Simulation summary

Task: estimate the rev-vdW-DF2 result for atomic P on the Al/Ni-terminated NiAl(110) surface (1.4 P atoms/nm², most stable site) (remark: this method missed its lab check on pure metals).
Answer: adsorption energy (P taken from gaseous PH3 minus 3/2 H2, negative if exothermic) -1.04 eV

Task: estimate the r²SCAN+rVV10 result for the etch step (*Si)SiI3 + HI(g) → *SiH + SiI4(g) (HI breaking the last Si-Si back bond; once the site has reacted with 2 HI) on H-covered Si(111) with one adatom bound to each topmost Si (in-plane cell area of 1.15 nm²) (remark: its k-points omit Γ, so the gap may be too wide).
Answer: highest occupied level of the slab (before the step, relative to vacuum) -5.39 eV and lowest unoccupied level of the slab (before the step, relative to vacuum) -4.00 eV

Q: What does RPBE give for the hcp Ru (10-13)[1-210] symmetrical tilt grain boundary containing S (with 1.5 solute atoms per square nanometre) (remark: the same calculation in r2SCAN missed its lab check)?
A: The segregation energy from its most stable site in bulk Ru (negative if bound) (most stable site) is -1.25 eV.

Q: What does HSE06 on r²SCAN geometries give for an In atom (bonded to 4 O at 2.05 to 2.08 Å) in amorphous ternary oxide containing indium and zinc in a mole ratio of 2 to 1 (sample 7, generated by quenching, no defect introduced) (remark: such values missed their lab check, which had only other elements; a learned potential made the glass)?
A: The quadrupole coupling C_Q of ¹¹⁵In is 181 MHz.

Q: What does LAK on r²SCAN geometries give for an In atom (bonded to 5 O; to 6 O without the defect; 2.55 Å from the defect) at an O vacancy holding one H (charge +1; as H on metal; the missing O was bonded to 4 In; nearest metals In at 2.2 Å, In at 2.3 Å, In at 2.3 Å, In at 2.6 Å and In at 3.9 Å) in amorphous-phase In2O3 (remark: such values missed their lab check, which had only other elements; a learned potential made the glass)?
A: The quadrupole coupling C_Q of ¹¹⁵In is -277 MHz.

Q: What does transition-state theory with Eckart tunneling on r²SCAN-D4//ωB97X-D3(BJ) give for the reaction of Ti(OH)2Br2 with H2O to form Ti(OH)3Br and HBr in the gas phase (remark: the same calculation in ωB97M-V missed its lab check on rates)?
A: The log10 of the rate constant in cm³ molecule⁻¹ s⁻¹ (100 °C, high-pressure limit) is -15.3, the log10 of the rate constant in cm³ molecule⁻¹ s⁻¹ (200 °C, high-pressure limit) is -14.9, the log10 of the rate constant in cm³ molecule⁻¹ s⁻¹ (300 °C, high-pressure limit) is -14.7 and the log10 of the rate constant in cm³ molecule⁻¹ s⁻¹ (400 °C, high-pressure limit) is -14.4.

Task: estimate the BEEF-vdW on rescaled rev-vdW-DF2 geometries result for Sc-terminated ScSi(010) with one Si atom 5.4 Å below the surface replaced by Ag (c < a < b setting) (remark: the same calculation in rev-vdW-DF2 missed its lab check on pure metals).
Answer: substitution energy (Ag taken from solid Ag, Si returned to solid Si) 1.97 eV

Q: What does LAK on r²SCAN geometries give for an O atom (bonded to 1 In and 2 Ga; to 2 In and 2 Ga without the defect; 3.82 Å from the defect) at interstitial H (charge -1; as a hydroxyl; nearest metals Ga at 2.3 Å, Ga at 2.5 Å, Ga at 2.5 Å, Ga at 2.6 Å and Ga at 2.7 Å) in amorphous In-Ga-Zn oxide (In:Ga:Zn = 1:4:1) (remark: such values missed their lab check; a learned potential made the glass; it may ionize in a larger cell; metals trap two of the electrons, and in HSE06 such forms are almost never as stable as charge +1)?
A: The quadrupole coupling C_Q of ¹⁷O is 4.92 MHz.

Task: estimate the r²SCAN ΔSCF on r²SCAN+rVV10 geometries result for an O atom (bonded to C and Al, and to Ga of the surface) of intact adsorbed AlMe2(OiPr) on pristine GaN(10-10) (at a coverage of 1.01/nm²) (remark: not checked against measurements; at best metastable, as a reacted form is lower).
Answer: core-level O 1s binding-energy shift (relative to O bonded to C and Al in gaseous AlMe2(OiPr)) -0.07 eV, initial-state part of the O 1s shift (relative to O bonded to C and Al in gaseous AlMe2(OiPr)) 1.52 eV and final-state (screening) part of the O 1s shift (relative to O bonded to C and Al in gaseous AlMe2(OiPr)) -1.59 eV

Q: What does DFT-r2SCAN give for orthorhombic Al3Ni (#62) (cementite structure with lattice parameters c < a < b, uniaxial tensile stress in the [100] direction, transverse stresses relaxed) (remark: not checked against measurements)?
A: The engineering tensile strain at the peak stress is 12.5 %.

Task: estimate the PW6B95-D3(BJ)//ωB97X-D3(BJ) result for the reaction of Ta(CH3O)4(NH2) with NH3 to form Ta(CH3O)3(NH2)2 and CH3OH in the gas phase (remark: the same calculation in ωB97M-V missed its lab check on transition metals' reaction enthalpies).
Answer: reaction enthalpy at 298 K 51.0 kJ/mol

Task: estimate the DD-PBE0 on HSE06 geometries result for the silicon–yttrium complex (Si_Zr–Y_Zr) in monoclinic ZrO2 (charge 0, spin 1/2, about C1 symmetry, nucleus: Zr with 7 O at 2.05 to 2.31 Å, 2.12 Å from the atom with the most spin) (remark: a lower, rearranged state exists; the isotropic part is numerically unsure by about 3 MHz; the isotropic part lacks core polarization).
Answer: isotropic ⁹¹Zr hyperfine coupling a 19.6 MHz

Q: What does HSE06 on r²SCAN geometries give for an O atom (bonded to 3 Ga; 2.86 Å from the defect) at an O vacancy (charge 0; the missing O was bonded to 1 Ga and 3 Zn; nearest metals Ga at 1.6 Å, Zn at 1.7 Å, Zn at 2.6 Å, Zn at 2.8 Å and Ga at 3.2 Å) in amorphous ternary oxide containing gallium and zinc in a mole ratio of 1 to 5 (remark: such values missed their lab check; a learned potential made the glass)?
A: The quadrupole coupling C_Q of ¹⁷O is 5.66 MHz.

Q: What does DFT-HSE06 give for Hg on Mg's site in MgO (Fm-3m) (charge -1, spin 1/2, about Oh symmetry, nucleus: Mg with 6 O at 2.10 to 2.11 Å, 5.15 Å from the atom with the most spin, mean of 24 alike) (remark: the isotropic part lacks core polarization)?
A: The principal ²⁵Mg hyperfine value (smallest in size) is -0.47 MHz, the principal ²⁵Mg hyperfine value (middle in size) is -0.48 MHz and the principal ²⁵Mg hyperfine value (largest in size) is -0.57 MHz.

Q: What does r²SCAN+rVV10 give for the reaction Ti-O + CH3OH → Ti-OCH3 + H-O of one molecule with one Ti-O bond in vitreous TiO2 (for one representative 1.96 Å Ti–O bond, attacked Ti coordinated by 6 O, leaving O by 3 Ti, at 99° and 102° to the breaking bond) (remark: this method missed its lab check on reaction energies; a learned potential made the glass; other bonds change too; the search is unsure in glasses with a metal; the attacked bond doesn't fully break)?
A: The free energy of reaction (each gas at 1 bar, 25 °C) is 3.21 eV, the free energy of reaction (each gas at 1 bar, 400 °C) is 4.00 eV and the free energy of reaction (each gas at 1 bar, 900 °C) is 5.03 eV.

Task: estimate the DFT-r2SCAN result for an O vacancy with added S near the interface of amorphous Al2O3 on amorphous InGaZnO4 (5.1 Å into the amorphous Al2O3 from interface 1) (remark: one site in one model; a metastable level in HSE06; the glass itself may hold the carrier; the passivant doesn't stay bonded at the defect; the defect moves or rebonds away from this site; an unsure charge correction; the same calculation in HSE06 missed its lab check).
Answer: transition level above valence band of amorphous InGaZnO4 (+6/+5) 1.24 eV

Task: estimate the DFT-r2SCAN result for an In atom (bonded to 5 O; to 6 O without the defect; 2.92 Å from the defect) at interstitial H (charge -1; as H on metal; nearest metals Ga at 1.6 Å, Ga at 2.9 Å, In at 2.9 Å, In at 3.0 Å and Ga at 3.2 Å) in amorphous In-Ga oxide (In:Ga = 3:1) (remark: such values missed their lab check, which had only other elements; a learned potential made the glass; usually not the lowest form at this charge).
Answer: quadrupole coupling C_Q of ¹¹⁵In -183 MHz and field-gradient asymmetry η 0.73

Q: What does transition-state theory with Eckart tunneling on PW6B95-D3(BJ)//ωB97X-D3(BJ) give for the gas-phase reaction Rh(C2H4)(acac) + CH3OH → RhH(C2H4)(CH3O)(acac) (acac: acetylacetonate) (remark: the same calculation in ωB97M-V missed its lab check on rates; may be far slower at low pressure)?
A: The log10 of the rate constant in cm³ molecule⁻¹ s⁻¹ (100 °C, high-pressure limit) is -16.9, the log10 of the rate constant in cm³ molecule⁻¹ s⁻¹ (200 °C, high-pressure limit) is -16.5, the log10 of the rate constant in cm³ molecule⁻¹ s⁻¹ (300 °C, high-pressure limit) is -16.1 and the log10 of the rate constant in cm³ molecule⁻¹ s⁻¹ (400 °C, high-pressure limit) is -15.9.

Q: What does rev-vdW-DF2 give for the band of the O-H stretch of weakly hydrogen-bonded OH bonded to Si (the 2nd highest in wavenumber of 3 such; one mode per cell) at the reacting site after the step Hf-O-H* + HfCl4 → Hf-O-HfCl3* + HCl (earlier: HfCl4 binds at O-H and loses Cl as HCl, then H2O replaces the grafted group's Cl with OH, releasing HCl (three times)) on α-cristobalite SiO2(101) slab bearing 4.9 single silanols (≡Si-OH) per square nanometer of surface (simulation cell of 1.6 nm²) (remark: not checked against measurements; the product may have lower forms)?
A: The infrared intensity (per cell, field normal to the surface) is 170 km/mol.

Q: What does r²SCAN+rVV10 give for a surface Cu atom (bonded to 8 Cu, and to F of the adsorbate; 0.1 Å above the adsorbate-free surface's top heavy atom; one of 4 alike) beside reacted F2 (split into 2 × F (on Cu)) on bare (100)-oriented copper surface (at a coverage of 0.99/nm²) (remark: other products may be lower)?
A: The shortest bond length Cu-Cu is 2.47 Å, the longest bond length Cu-Cu is 2.68 Å and the bond length Cu-F (to the adsorbate) is 1.93 Å.

Q: What does RPBE on r²SCAN geometries give for Y impurity in orthorhombic MoN (#62) (Δμi ≤ 0 and vacancy E_f ≥ 0 as the only bounds on the rich limits, no limits from other compounds) (remark: the same calculation in r2SCAN missed its lab check; the perfect host can distort, which makes this less sure; this route is in doubt)?
A: The equilibrium activation energy of diffusion by Mo vacancies, from its most stable site (Mo-rich) is 2.93 eV and the equilibrium activation energy of diffusion by Mo vacancies, from its most stable site (N-rich) is 2.49 eV.

Task: estimate the rev-vdW-DF2 result for the reaction Ti(N(CH3)2)3(Cp)* → Ti(N(CH3)2)2(Cp)* + N(CH3)2* on Si-terminated C54-TiSi2(111) precovered with 17.6 Ti per nm² (A = 1.82 nm²) (remark: this method missed its lab check on clean surfaces' barriers; the surface itself rearranges; it binds differently on the clean surface).
Answer: energy of the transition state less that on the clean surface, both relative to the gas -2.53 eV

Task: estimate the RPBE//rev-vdW-DF2 result for MoOF4* dissociation to MoF4* + O* on CO/Mo(110) with 10.7 CO species/nm² (A = 1.12 nm²) (remark: the barrier may be far too high, as the path may not begin at the reactant's lowest pose; the saddle has no imaginary mode on a rigid slab; any barrier to entering the layer is left out).
Answer: energy of the transition state relative to the gas-phase reactant 1.85 eV

Q: What does r²SCAN molecular dynamics give for a recoil event initiated on the aluminum sublattice of Al2O3 (corundum lattice, primary knock-on atom with 6 bonds to O, 190-atom simulation cell at 0 K, initial velocity along [0.22 -0.47 0.25 1], 41° off the direction of a bond partner, impact parameter 0.7 Å for the Al atom 2.6 Å ahead) (remark: this method missed its lab check in oxides; not every stronger kick left damage; from the kinematics of one head-on collision with a free atom)?
A: The minimum Xe ion energy to give the threshold recoil (for any lasting damage) is 66.1 eV and the minimum electron energy to give the threshold recoil (for any lasting damage) is 344 keV.